compound & symmetry & system & functional & result & expt. \\
\hline
IrCo3GeSi3 & R3 & Ru substituting for Ir, 1 in 4 & DFT (PBEsol) & calculated ε(lowest unoccupied) − ε(highest occupied) 0.000 eV & - \\
SnSb$_2$Te$_4$ & R$\bar{3}$m & sheet, number of layers: 1 & vdW-DF2 & electron affinity 4.36 eV & - \\
galena (PbS) & - & - & DFT (PBE) & unit-cell parameter a 6.000 Å & a = 5.92 Å (galena) \\
CdZnS2 & R3m & - & PW91 & calculated electronic band gap 1.37 eV & - \\